Computed values

c-diindium trioxide, Br_O center, defect charge of +3; r²SCAN (remark: such values missed their lab check, which had only other elements); initial-state ΔBE(In 3d) vs. defect-free crystal (single atom at r = 3.6 Å from defect center): 0.95 eV